When Cu2HgGeTeS3 (Cm) is calculated with DFT-r2SCAN, the quadrupole coupling size (Hg) is 106 MHz, the highest NQR line (Hg) is 57.4 MHz and the field gradient's asymmetry (Ge) is 0.18. We ran DFT-r2SCAN on Na4InIr3S8 (#166) and found that its quadrupole coupling size (Ir) is 202 MHz and its highest NQR line (Ir) is 101 MHz. When KNiCoF6 (#5) is calculated with r²SCAN+U, the quadrupole coupling size (Ni) is 3.12 MHz, the highest NQR line (Ni) is 1.59 MHz, the field gradient Vzz (Co) is 22.3 ×10²¹ V/m², the field gradient's asymmetry (Co) is 0.38, the quadrupole coupling size (Co) is 226 MHz and the highest NQR line (Co) is 47.7 MHz. When CaAuZnAl2 (#107) is calculated with DFT-r2SCAN, the quadrupole coupling size (Au) is 99.9 MHz and the highest NQR line (Au) is 50.0 MHz.